Formula	Symmetry	System	Functional	Remark	Result
W3MoSi8	Cmmm	neutral Si vacancy (next to 3 Mo, 5 Si and 2 W), 36-atom cell, from the pure elements	PET-MAD-S 1.6 (machine-learned potential)	-	formation energy 1.73 eV
HgMnO3	Pm-3m	-	r2SCAN	-	bulk elastic modulus 202 GPa
BaSrZrO₄	Cmcm, no. 63	-	r2SCAN	-	average Ba nearest-neighbor distance 2.537 Å
ordered In₀.₆Al₀.₄P₀.₈Sb₀.₂	Cm, no. 8	-	PET-OMat-S+D3(BJ) (machine-learned potential)	-	bulk elastic modulus 65 GPa
YAlIn₂N₄	Cmmm, no. 65	-	PW91	-	bulk elastic modulus 165 GPa
ordered InSe₀.₅S₀.₅	R3m, no. 160	isolated sheet, 1L	rVV10	-	energy of cleavage 0.32 J/m2
BiSbTe₃	R3m, no. 160	isolated sheet, 1L	SevenNet-0+D3(BJ) (machine-learned potential)	-	E_form -0.11 eV atom⁻¹
InAlNSb	P3m1	(11-20) surface, 5.8 Å film	LDA	doubtful	mean density of states in a window of roughly ±0.2 eV centred on EF 0.107 states/eV per atom